Computed values

PBEsol+D3 gives CuK4CsO2Se (space group P4/mmm) (-1.5% uniaxial deformation along [001]) an energy relative to the unstrained cell of 1.256 meV/atom and a uniaxial stress, positive in tension of -0.957 GPa. PET-OMAD-S+D3(BJ) (machine-learned potential) gives wurtz-stannite CdAg2SiS4 (-0.8% equibiaxial strain in (010)) an energy relative to the unstrained cell of 0.649 meV/atom and a mean in-plane stress, positive in tension of -0.580 GPa. r2SCAN predicts that CaIn2O4 (space group Cmcm) (+1.5% biaxial strain in the (100) plane, other dimensions held) has an energy relative to the unstrained cell of 6.480 meV/atom and a mean in-plane stress, positive in tension of 5.292 GPa. PET-OMat-S (machine-learned potential) predicts that Pb3O4 (space group Pbam) (+3% uniaxial strain along [010]) has an energy relative to the unstrained cell of 3.009 meV/atom and a uniaxial stress, positive in tension of 1.752 GPa.